1. tetragonal NbCu₄ (I4/m): DFT (PBEsol) density of states within about 0.2 eV of the Fermi energy 0.655 states/eV per atom, c11 235.5 GPa, c12 161.0 GPa, c13 142.3 GPa, c33 243.1 GPa, c44 49.15 GPa
2. La2CuAg (R3m): r2SCAN meta-GGA density of states within about 0.2 eV of the Fermi energy 1.276 states/eV per atom, avg. Fermi velocity vF 1.872 10⁵ m/s
3. orthorhombic Mo₅RuCuAl (Pmm2): HISS density of states within about 0.2 eV of the Fermi energy 0.412 states/eV per atom
4. orthorhombic TiMo₃B₄ (Pmm2), at the lattice parameters of TiNb₃B₄: HSEsol+SOC density of states within about 0.2 eV of the Fermi energy 0.306 states/eV per atom
5. L10 VPt, -2% axial strain in the [001] direction: DFT (PBEsol) density of states within about 0.2 eV of the Fermi energy 0.734 states/eV per atom, avg. Fermi velocity vF 4.272 10⁵ m/s, E(ε) − E(0) 7.227 meV per atom, uniaxial tensile stress (negative in compression) -7.647 GPa
6. orthorhombic WTiRuNi (Pmmm): DFT (PBEsol) density of states within about 0.2 eV of the Fermi energy 0.917 states/eV per atom, avg. Fermi velocity vF 4.230 10⁵ m/s, Voigt–Reuss–Hill shear modulus 73.25 GPa, Young's modulus E in the Hill approximation 200.1 GPa, ħω_p (directional average) 6.293 eV, direction-averaged ρλ 6.059 10⁻¹⁶ Ω m²
7. PtAu5 (C2/m), at 4 GPa: HSE12 density of states within about 0.2 eV of the Fermi energy 0.232 states/eV per atom
8. tetragonal CoPt₂Pd₂ (I4mm), at the lattice parameters of CoPt₂Ni₂: DFT-LDA density of states within about 0.2 eV of the Fermi energy 1.308 states/eV per atom, electron spin polarization in an energy window around EF -8.07 %, largest single-site spin moment (m_max) 1.645 Bohr magnetons
9. tetragonal Sc₂PSe (P4/mmm), at the lattice parameters of Sc₂AsSe: rev-vdW-DF2 density of states within about 0.2 eV of the Fermi energy 0.410 states/eV per atom, avg. Fermi velocity vF 6.044 10⁵ m/s
10. hexagonal Fe₃Ni (P6₃/mmc): PBEsol+SOC (remark: not the ground state) density of states within about 0.2 eV of the Fermi energy 1.314 states/eV per atom, largest single-site spin moment (m_max) 2.602 Bohr magnetons, largest single-atom μ_orb (magnitude) 0.062 Bohr magnetons
11. monoclinic MnRuP₄ (P2/m), at the lattice parameters of MnRuAs₄: r2SCAN meta-GGA density of states within about 0.2 eV of the Fermi energy 0.337 states/eV per atom, electron spin polarization in an energy window around EF -36.10 %, largest single-site spin moment (m_max) 3.134 Bohr magnetons
12. WC-type RuB, +2.4% equibiaxial strain in (11-20): r2SCAN meta-GGA density of states within about 0.2 eV of the Fermi energy 0.271 states/eV per atom, avg. Fermi velocity vF 6.734 10⁵ m/s, E(ε) − E(0) 24.94 meV per atom, average in-plane stress (tensile positive) 15.96 GPa
13. monoclinic HfZrSe₂Te₂ (Cm), +1.5% equibiaxial strain in (100): optPBE-vdW density of states within about 0.2 eV of the Fermi energy 0.137 states/eV per atom, E(ε) − E(0) 3.358 meV per atom, average in-plane stress (tensile positive) 1.287 GPa
14. tetragonal ZrTiAgIn (P4mm): rSCAN density of states within about 0.2 eV of the Fermi energy 0.874 states/eV per atom, avg. Fermi velocity vF 3.036 10⁵ m/s
15. tetragonal Ti₄TaCo₃ (P4/mmm), -0.8% axial strain in the [110] direction: WC density of states within about 0.2 eV of the Fermi energy 1.059 states/eV per atom
16. hexagonal Pt₂B₃ (P6₃/mmc): r2SCAN meta-GGA density of states within about 0.2 eV of the Fermi energy 0.268 states/eV per atom